Calculated properties

We ran r2SCAN+rVV10 on monoclinic C10H14N2NiO6 [P2_1, no. 4] and found that its formation energy is -0.5 eV/atom. When orthorhombic AuAsSe [Pca2_1, no. 29] is calculated with r2SCAN+rVV10, the formation energy is -0.1 eV/atom. When tetragonal Ca6MgZn [I4/mmm, no. 139] is calculated with r²SCAN, the formation energy is -0.1 eV/atom. We ran r²SCAN on CaLaMgZn [F-43m] and found that its formation energy is -0.2 eV/atom. When Cs2Co2Cl7 [C2/m] is calculated with r2SCAN+U+rVV10, the formation energy is -1.3 eV/atom. We ran r²SCAN on monoclinic SrAg2MgF6 [P2_1/c, no. 14] and found that its formation energy is -2.8 eV/atom. When tetragonal TiCo4Ge6 [I-42m, no. 121] is calculated with r²SCAN, the formation energy is -0.1 eV/atom. When orthorhombic ZrCrFe [Amm2, no. 38] is calculated with r²SCAN, the formation energy is 0.0 eV/atom.